ZrCoB₄ (Cmmm) was studied in r2SCAN, where its compression modulus equals 249 GPa. Within HSE06, MnFeO₃ (Cc) is found to have a theoretical energy band gap of 2.67 eV.